{"formula": "Mn₂CrO₆", "sg": "No. 162", "xc": "r2SCAN+U", "E_form [eV/atom]": -1.85}
{"formula": "BaReN₃", "sg": "No. 15", "xc": "DFT-r2SCAN", "E_form [eV/atom]": -0.68}
{"formula": "Na₂NiPdF₈", "sg": "No. 65", "xc": "r2SCAN+U", "E_form [eV/atom]": -2.20}
{"formula": "Sr₂Ag", "sg": "No. 12", "xc": "DFT-r2SCAN", "E_form [eV/atom]": -0.17}
{"formula": "CuFe₂Rh₃S₈", "sg": "No. 160", "xc": "DFT-r2SCAN", "E_form [eV/atom]": -0.58}
{"formula": "C₅H₉NO₆P₂S", "sg": "No. 2", "xc": "r2SCAN+rVV10", "E_form [eV/atom]": -0.83}
{"formula": "Li3HfV2S6", "sg": "C2/m", "xc": "DFT-r2SCAN", "E_form [eV/atom]": -1.55}
{"formula": "Cs₄Ag₂AsP", "sg": "No. 38", "xc": "r2SCAN+rVV10", "E_form [eV/atom]": -0.47}
{"formula": "InGaMoO₆", "sg": "No. 102", "xc": "DFT-r2SCAN", "E_form [eV/atom]": -1.95}
{"formula": "PuTeO₅", "sg": "No. 57", "xc": "r2SCAN+rVV10", "E_form [eV/atom]": -2.09}
{"formula": "La₅Co₂Au", "sg": "No. 140", "xc": "DFT-r2SCAN", "E_form [eV/atom]": -0.21}
{"formula": "NiIr3Ga3", "sg": "Cmmm", "xc": "DFT-r2SCAN", "E_form [eV/atom]": -0.31}